DFT (r2SCAN) run on TaBO4 (I41/a), (110) surface finished: γ_surf = 0.7 J/m^2
DFT (PBEsol) run on PaV2Si2C (P4/mmm), (103) surface plane finished: γ_surf = 2.5 J/m^2
DFT (r2SCAN) run on FeWN2 (P63/mmc), (0001) surface plane (remark: perhaps lowered by a distortion) finished: γ_surf = 2.4 J/m^2
r2SCAN+rVV10 run on Cd3BeTe4 (Pmn21), (120) surface plane finished: γ_surf = 0.4 J/m^2
DFT (r2SCAN) run on Sn7Nb12O44 (P-1), (110) surface plane finished: γ_surf = 1.1 J/m^2
DFT (r2SCAN) run on KSc2NbS4 (P2/c), (100) surface plane (remark: perhaps lowered by a distortion) finished: γ_surf = 0.8 J/m^2
DFT (r2SCAN) run on Sc5Zr2Ta3Os10 (C2/m), (201) surface finished: γ_surf = 2.8 J/m^2
DFT (r2SCAN) run on K2Na13 (P42/mnm), (301) surface finished: γ_surf = 0.2 J/m^2
DFT (r2SCAN) run on Mg2Zn (Ibam), (101) surface plane finished: γ_surf = 0.9 J/m^2
DFT (r2SCAN) run on AgBi5Ta4O18 (Pmc21), (111) surface plane finished: γ_surf = 0.9 J/m^2
DFT (r2SCAN) run on GdCu5In (R-3m), (10-14) surface plane finished: γ_surf = 1.5 J/m^2
DFT (r2SCAN) run on V (Im-3m), (100) surface finished: γ_surf = 2.6 J/m^2; vs expt.: V (bcc, Im-3m): mean surface energy = 2.5 J/m²